formula & space group & case & functional & remark & result & observed \\
\hline
triclinic KNaSnSi$_{3}$As$_{6}$ & #2 & - & r2SCAN meta-GGA & - & net magnetization 0.00 μ_B/atom & - \\
cubic Ta$_{2}$WRu & #225 & - & r2SCAN meta-GGA & - & average volume per atom 16.2 Å3/atom & - \\
BeB2S4 & I-4 & - & r2SCAN, at 300 K with vibrations & - & phonon-corrected volume V at 300 K from the r2SCAN meta-GGA 14.31 Å3/atom & - \\
orthorhombic Y$_{5}$Si$_{3}$N$_{9}$ (001) & #64 & - & r2SCAN meta-GGA & may be polar & E$_{surf}$ 2.09 J/m2 & - \\
LiBa2GaP2Se & I-4m2 & - & r2SCAN with the gap of HSE06, with independent particles & - & extinction coefficient κ of the film at a wavelength of 248 nm 1.93; refractive index n of the film at 248 nm 2.87 & - \\
trigonal Be$_{3}$CoS$_{4}$ & #156 & - & r2SCAN meta-GGA & - & elastic shear modulus 57 GPa; elastic modulus (E) 141 GPa & - \\
TaNb2VIr4Ge4 & Pm & - & r2SCAN meta-GGA & - & elastic shear modulus 96 GPa; elastic modulus (E) 253 GPa & - \\
MgSiO3 & Pbcn & - & r2SCAN meta-GGA & - & bulk modulus B 117 GPa & bulk modulus = 112 GPa (protoenstatite, 298 K, adiabatic) \\
orthorhombic Cr$_{2}$IrB$_{6}$ & #63 & - & r2SCAN meta-GGA & - & enthalpy of formation -0.30 eV per atom & - \\
cubic TlIn$_{3}$P$_{4}$ & #215 & - & r2SCAN+rVV10 & - & average volume per atom 25.9 Å3/atom & - \\
trigonal Ca$_{2}$LaBiTe$_{2}$ & #164 & - & rev-vdW-DF2 & - & net magnetization 0.00 μ_B/atom & - \\
orthorhombic RuGe & #62 & - & r2SCAN meta-GGA & - & bulk modulus B 201 GPa & - \\
monoclinic Ba$_{3}$Al$_{2}$Ge$_{4}$ & #12 & - & r2SCAN meta-GGA & - & net magnetization 0.00 μ_B/atom & - \\
Hg9Al2Ge4F24 & P-3 & - & r2SCAN+rVV10 & - & net magnetization 0.00 μ_B/atom & - \\
rhombohedral Ca$_{6}$Ta$_{7}$N$_{14}$ (3$\bar{1}$$\bar{2}$4) & #148 & - & DFT (PBEsol) & - & E$_{surf}$ 1.00 J/m2 & - \\
monoclinic BaSrTh$_{2}$V$_{4}$O$_{12}$ & #6 & - & r2SCAN+U & - & crystal density 7.32 g/cm³; E$_{compound}$ − E$_{competing}$ phases 18 meV atom⁻¹ & - \\
AgCu2TaTe4 & P-42m & - & r2SCAN+rVV10 & - & net magnetization 0.00 μ_B/atom & - \\
CsGaS2-mC16 & C2/c & - & r2SCAN+rVV10 & - & crystal density 3.67 g/cm³; E$_{compound}$ − E$_{competing}$ phases 26 meV atom⁻¹; cohesion energy 3.75 eV per atom & - \\
hexagonal Ca$_{4}$CdSi$_{7}$ & #187 & - & r2SCAN meta-GGA & - & bulk modulus B 61 GPa & - \\
hexagonal yttrium scandate & #185 & temperature: 300 & Boltzmann equation in PET-MAD, on a structure that the potential relaxed and DFT didn't & - & orientationally averaged κ$_{ph}$ at T = 300 K from the BTE with MLIP force constants 10.55 W/(m·K); lattice contribution to the thermal conductivity at 300 K, maximum over all directions (Boltzmann transport, machine-learnt potential) 10.59 W/(m·K); phonon thermal conductivity κ$_{ph}$ in the direction where it is lowest, from the Boltzmann equation with an ML potential at 300 K 10.47 W/(m·K); anisotropy factor κ$_{lat}$(max)/κ$_{lat}$(min) at T = 300 K from the BTE with MLIP force constants 1.01; isotopically pure mean κ$_{L}$ at 300 K (MLIP, BTE) 10.66 W/(m·K); mean relative phonon linewidth at 300 K (BTE, machine-learning potential) 1.76 % & YScO3 (cubic sesquioxide, Ia-3): thermal conductivity = 4.1 W/(m K) (single crystal, undoped) \\
trigonal LiCa$_{2}$C$_{12}$As & #164 & - & r2SCAN meta-GGA & - & bulk resistivity at room temperature 6.6 μΩ cm & - \\
orthorhombic chromium monoboride (010) & #63 & NM calculation & DFT (PBEsol) & - & work function 4.30 eV & CrB (Cmcm): work function = 3 eV (thermionic emission) \\
orthorhombic BePtS & #29 & - & HSE06 hybrid DFT & - & average volume per atom 19.0 Å3/atom & - \\
calcite-type AlBO3 & R-3c & - & HSE06+D3 & - & enthalpy of formation -2.88 eV per atom & - \\